We ran band alignment (HSE06, as a correction to r²SCAN) on the rhombohedral ScInF6 (01-12) surface (R-3) (against: InP) and found that its barrier for electrons from InP by HSE06 is 0.31 eV, its barrier for holes from InP by HSE06 is 6.71 eV and its limiting barrier from InP by HSE06 is 0.31 eV. We ran band alignment (HSE06, as a correction to r²SCAN+rVV10) on the monoclinic BiICl2 (0 0 1) surface (C2/m) (against: InP) and found that its barrier for electrons from InP by HSE06 is 0.07 eV, its barrier for holes from InP by HSE06 is 1.78 eV and its limiting barrier from InP by HSE06 is 0.07 eV. When the trigonal NaLiTiF6 (11-22) surface (P312) (against: InP) is calculated with band alignment (HSE06, as a correction to r²SCAN+rVV10), the barrier for electrons from InP by HSE06 is -0.05 eV, the barrier for holes from InP by HSE06 is 5.90 eV and the limiting barrier from InP by HSE06 is -0.05 eV.